Calculated properties

calcio-olivine (dicalcium silicate) | PBE0 | electronic permittivity 2.70 | lowest optical vibration at Γ 81 cm⁻¹ | highest vibration at Γ, with the longitudinal shift 1022 cm⁻¹
ZnGeAsP (I212121) | HSEsol | electronic permittivity 10.74 | lowest optical vibration at Γ 86 cm⁻¹ | highest vibration at Γ, with the longitudinal shift 391 cm⁻¹
monoclinic Ge$_2$MoO$_6$ (No. 15) | HSE06, on the structure from r²SCAN+U+rVV10 | electronic permittivity 3.71
Mg3Nb6O11 (P-3m1) | DFT (r2SCAN) | electronic permittivity 6.80 | lowest optical vibration at Γ 151 cm⁻¹ | highest vibration at Γ, with the longitudinal shift 731 cm⁻¹ | mean frequency of the polar vibrations 410 cm⁻¹
stannite-type copper zinc germanium sulfide | r²SCANh | electronic permittivity 6.94 | lowest optical vibration at Γ 83 cm⁻¹ | highest vibration at Γ, with the longitudinal shift 401 cm⁻¹ [measured: Cu2ZnGeS4 (phase not stated): electronic permittivity 6.3 (Sellmeier extrapolation to infinite wavelength, spectroscopic ellipsometry)]
SrCaLaBiO6 (P21) | r²SCANh | electronic permittivity 3.93 | lowest optical vibration at Γ 75 cm⁻¹ | highest vibration at Γ, with the longitudinal shift 648 cm⁻¹
Cs2TiO3 (Cmcm) | hybrid DFT (HSE06) | electronic permittivity 3.34 | lowest optical vibration at Γ 44 cm⁻¹ | highest vibration at Γ, with the longitudinal shift 824 cm⁻¹
Y4O4S3 (Cm) | hybrid DFT (HSE06) | electronic permittivity 5.28 | lowest optical vibration at Γ 67 cm⁻¹ | highest vibration at Γ, with the longitudinal shift 606 cm⁻¹
rhombohedral ZnHfO$_3$ (No. 148) | PBE0 | electronic permittivity 4.04 | lowest optical vibration at Γ 108 cm⁻¹ | highest vibration at Γ, with the longitudinal shift 681 cm⁻¹
2H-YCuO$_2$ | r²SCANh | electronic permittivity 4.31 | lowest optical vibration at Γ 39 cm⁻¹ | highest vibration at Γ, with the longitudinal shift 741 cm⁻¹
orthorhombic ZrSnO$_4$ (No. 65) | DFT (r2SCAN) | electronic permittivity 4.32 | lowest optical vibration 124 cm⁻¹ | highest vibration at Γ, with the longitudinal shift 765 cm⁻¹ | largest principal refractive index 2.16 | largest principal Born charge of Zr 6.31 e
CrVO4-type indium phosphate | B3LYP | electronic permittivity 2.94 | lowest optical vibration at Γ 90 cm⁻¹ | highest vibration at Γ, with the longitudinal shift 1191 cm⁻¹